First-principles data

With DFT-LDA, we obtain for AA-stacked bilayer 1T-PtSe₂ (stacking order: bottom → top, anions: uppercase) (remark: not checked against measurements; rough, as the gap is nearly or fully closed) a valence band edge referenced to the upper vacuum level of -4.944 eV and an energy of the conduction band bottom with the top-side vacuum level set to zero of -4.811 eV.
Calculations on w-AlN with 25% Y on the cation sublattice, ordered as complete columns parallel to c (variable-cell relaxation to zero stress, Al₃₆Y₁₂N₄₈ supercell) with r2SCAN+rVV10 (remark: this method missed its lab check) yield a thickness-extensional coupling factor squared, k_t² of 9.8 %.
With r2SCAN+SOC, we obtain for LaNi₂Si₂ (No. 139) (r2SCAN-optimized geometry) a ρ₀λ product along a (constant mean free path approximation) of 12.2 ×10⁻¹⁶ Ω m², a product of bulk resistivity and electron mean free path for current along c, with constant mean free path of 10.4 ×10⁻¹⁶ Ω m² and a product of bulk resistivity and electron mean free path ρ0λ (constant λ, conductivity averaged over directions) of 11.6 ×10⁻¹⁶ Ω m².
With ωB97M-V/C-PCM//B3LYP-D4 with no outer waters and a literature proton hydration energy, we obtain for the dissociation of aqueous [GeCl₂(OH)₂(H₂O)] into H⁺ and [GeCl₂(OH)₃]⁻ (remark: the same calculation in ωB97M-V/SMD missed its lab check) a pK_a at 25 °C of -5.9.
With HSE06 hybrid DFT, we obtain for H interstitial in 4:2:3 (In:Ga:Zn) amorphous In-Ga-Zn oxide (remark: a learned potential made the glass; not checked against measurements; in r2SCAN it would probably ionise first at some sites) a std. dev. of the lowest single-hop energy barrier over sites, H migration among metal sites, charge state -1 of 0.44 eV.
With rev-vdW-DF2, we obtain for a cluster of 5 Ru atoms on a MoS₂ monolayer (most stable cluster geometry obtained, surface reaction not included) (remark: the same calculation in r2SCAN+rVV10 missed its lab check) an energy gain per atom on clustering of isolated adatoms (positive if clustering is favorable) of 1.34 eV, a single-atom removal energy, referenced to an isolated adatom on the surface of 1.60 eV, an energy per metal atom referenced to the bulk phase of the metal of 2.63 eV and a binding energy per atom relative to free atoms (positive = bound) of 4.53 eV.
With CCSD(T)//PBE0-D3(BJ), we obtain for the gas-phase reaction B(NEt2)3 → BH(NEt2)2 + EtN=CHMe (remark: not checked against measurements) a ΔH_298K for the reaction of 131.4 kJ/mol.
With r2SCAN+rVV10, we obtain for an isolated slab with 5 metal-atom layers built from bulk P42/nmc Hf₀.₅Zr₀.₅O₂ in the (101) orientation (hkl for a 3.6 × 3.6 × 5.2 Å cell, Hf/Zr planes alternating, 1 × (O → 2 Cl) per face per 45 Å²) (remark: not checked against measurements) an average Bader charge per cation in cation layer 1 from each surface, both sides averaged of 2.63 e, an average Bader charge per cation in cation layer 2 from each surface, both sides averaged of 2.68 e and an average Bader charge per cation in cation layer 3 from each surface, both sides averaged of 2.68 e.
Calculations on the antiphase boundary with (110) as its boundary plane in indium arsenide (No. 216) (translated parallel to the fault from the ideal position, 2×10²⁰ conduction electrons per cm³) with r2SCAN meta-GGA (remark: not checked against measurements) yield a planar fault energy of 440 mJ/m².
With r2SCAN+rVV10, we obtain for Zn/Hf co-doped rocksalt AlN with 16.7% Zn and 16.7% Hf on the cation sites (stress-free, Al₃₂Zn₈Hf₈N₄₈ SQS supercell, one configuration) (remark: the same calculation in HSE06 missed its lab check) a computed band-gap energy (counting any defect levels) of 2.0 eV.
Calculations on the reaction CH3C(CH)O* → CH3CCH* + O* on N/Ti-terminated TiN(100) with harmonic transition-state theory on r2SCAN+rVV10//rev-vdW-DF2 (remark: the same calculation in rev-vdW-DF2 missed its lab check on barriers) yield a base-10 logarithm of the forward reaction rate constant in s⁻¹ at 200 °C of -3.3, a base-10 logarithm of the forward reaction rate constant in s⁻¹ at 300 °C of -0.2, a base-10 logarithm of the forward reaction rate constant in s⁻¹ at 400 °C of 2.0 and a common logarithm of the rate constant of the back reaction in s⁻¹ per site, at 300 °C and unit coverages of 8.8.
With ωB97M(2)//PBE0-D3(BJ), we obtain for the gas-phase reaction SnH2Br2 → SnH2Br + Br a bond dissociation enthalpy at 298 K of 327.4 kJ/mol.
With ωB97X-D3(BJ), we obtain for gaseous TiCl2(OH)2 (name: dichlorodihydroxotitanium) a net atomic charge of titanium in the Hirshfeld scheme of 0.57 e, a per-atom Cl Hirshfeld charge of -0.17 e and a Hirshfeld q(OH) per ligand of -0.11 e.
With r2SCAN-D4//ωB97X-D3(BJ), we obtain for the gas-phase dissociative electron attachment e⁻ + c-C4H6F2 → C4H5F2 (SMILES FC1(F)[CH]CC1) + H⁻ (parent molecule: 1,1-difluorocyclobutane) (remark: not checked against measurements) a thermodynamic threshold energy at 0 K of 3.37 eV.
Calculations on the reaction CO2* → CO* + O* on Ru(0001) precovered with 5.9 O per nm² (1.02 nm² cell) with optB88-vdW//rev-vdW-DF2 (remark: not checked against measurements) yield a ΔE_rxn (species adsorbed separately) of -0.70 eV.
Calculations on the gas-phase ion-pair formation e⁻ + CuClBr → CuBr⁺ + Cl⁻ + e⁻ with r2SCAN-D4//ωB97X-D3(BJ) (remark: not checked against measurements) yield a thermodynamic threshold energy at 0 K of 9.04 eV.
Calculations on an O atom (bonded to 2 In and 2 Zn; 2.96 Å from the defect) at interstitial H (charge -1; as H on metal; nearest metals In at 1.8 Å, In at 2.0 Å, In at 2.9 Å, In at 2.9 Å and In at 3.0 Å) in amorphous In-Zn oxide (In:Zn = 1:1) with LAK on r2SCAN geometries (remark: such values missed their lab check; a learned potential made the glass; usually not the lowest form at this charge) yield a ¹⁷O quadrupole coupling C_Q (eQV_zz/h) of -1.64 MHz.
Calculations on the reaction HCOOH* → HCOO* + H* on Ir(111) precovered with 11.6 F per nm² (1.03 nm² cell) with r2SCAN+rVV10//rev-vdW-DF2 (remark: the same calculation in rev-vdW-DF2 missed its lab check on clean surfaces' barriers; the barrier may be too high, as the path starts above the reactants' lowest state; any barrier to entering the layer is left out) yield an energy of the activated complex relative to the reactant in the gas phase of -1.02 eV.
Calculations on the solution-phase exchange [SbF₄(OH)₂]⁻ + HF ⇄ [SbF₅(OH)]⁻ + H₂O (solvent: water) with r2SCAN-D4/SMD//B3LYP-D4 with 12 explicit outer waters (remark: not checked against measurements, and ωB97M-V/SMD's mean absolute error on binding constants is 1.8 log units) yield a logarithm of the equilibrium constant (log_10 K) at 25 °C of -1.3.
With transition-state theory on HSE06-D3(BJ)//r2SCAN+rVV10, we obtain for the reaction O-H* + AlEt3 → O-AlEt2* + C2H6 (first ligand exchange) on SiO₂(101) surface (α-cristobalite) bearing 4.9 OH/nm² as single silanols (1.63 nm² simulation cell) (remark: r2SCAN+rVV10 missed its lab check on barriers) a log10 of the rate constant in s⁻¹ from the adsorbed state at 100 °C of 6.3, a log10 of the rate constant in s⁻¹ from the adsorbed state at 200 °C of 7.7, a log10 of the rate constant in s⁻¹ from the adsorbed state at 300 °C of 8.6 and a log10 of the rate constant in s⁻¹ from the adsorbed state at 400 °C of 9.2.
Calculations on a Ga atom (neighbours O at 1.84, 1.85, 1.87 and 1.93 Å; nearest metal Ga at 2.72 Å; 4.49 Å from the defect) at an O vacancy (charge +1; the missing O was bonded to 1 In and 2 Ga; nearest metals Ga at 2.2 Å, In at 2.3 Å, Ga at 2.9 Å, In at 2.9 Å and Zn at 3.6 Å) in amorphous InGaZnO4 with r2SCAN meta-GGA (remark: a learned potential made the glass; this form is never the stable one in HSE06) yield an integrated s spin density within the atom's PAW sphere of 0.004 electrons, a l = 1 projected spin population in the atom's PAW augmentation sphere of 0.004 electrons and a net spin of d character in the atom's projector augmented-wave sphere of 0.001 electrons.
With ωB97M-V//ωB97X-D3(BJ), we obtain for the gas-phase electron-impact dissociative ionization Ga(SiCl₃)Cl₂ + e⁻ → Cl⁺ + Ga(SiCl₃)Cl + 2e⁻ (remark: not checked against measurements) a thermodynamic threshold energy at 0 K of 17.17 eV.
Calculations on [Cu(C₂H₂O₂S)(H₂O)₂]- in aqueous media (distorted T-shaped, singlet, ligand bound by 1 thiol S; ligand, in any protonation state: thioglycolate) with ωB97M-V/SMD//B3LYP-D4 with no outer waters yield an intrinsic atomic orbital partial charge on copper of 0.62 e, an intrinsic atomic orbital charge on the thioglycolate ligand of -1.63 e, an IAO charge per coordinated H2O (avg.) of 0.00 e and a partial charge on the most positive H atom from intrinsic atomic orbital analysis of 0.436 e.
With HSE06 on r2SCAN geometries, we obtain for an O atom (neighbours Ga at 1.90 Å (which has 4 O), Zn at 1.96 Å (4 O), Zn at 2.00 Å (4 O); 2.09 Å from the defect) at an O vacancy (charge +1; the missing O was bonded to 1 In and 2 Ga; nearest metals Ga at 1.7 Å, In at 1.8 Å, Ga at 2.8 Å, Zn at 3.3 Å and Ga at 3.4 Å) in amorphous In-Ga-Zn oxide (In:Ga:Zn = 1:2:1) (remark: not checked against measurements; a learned potential made the glass; this form is never the stable one in HSE06) a ¹⁷O isotropic hyperfine coupling constant of -61.1 MHz, a principal ¹⁷O HFCC (smallest in magnitude) of -52.6 MHz, a principal ¹⁷O hyperfine coupling constant of intermediate magnitude of -53.1 MHz and a principal ¹⁷O HFCC (largest in magnitude) of -77.6 MHz.